DFT results

| formula | case | functional | remark | result |
|---|---|---|---|---|
| bilayer of MoSSe (Se-Mo-S from the bottom) on MoSSe (S-Mo-Se from the bottom) midway between AbA BcB and AbA CaC stacking | under a vertical pressure of 8 GPa, sites lettered from the bottom, anions in capitals | rev-vdW-DF2 | not checked against measurements; sensitive to the choice of valence shells | energy (enthalpy) relative to AbA BcB stacking 62.67 meV per unit cell; interlayer spacing between the facing atomic planes 2.794 Å |
| bilayer of WSSe (Se-W-S from the bottom) on WSSe (S-W-Se from the bottom) midway between AbA BcB and AbA CaC stacking | under a vertical pressure of 2 GPa, sites lettered from the bottom, anions in capitals | HSE06-D3(BJ) on r2SCAN+rVV10 geometries | not checked against measurements; sensitive to the layer spacing, which this method didn't relax | energy (enthalpy) relative to AbA BcB stacking 38.77 meV per unit cell |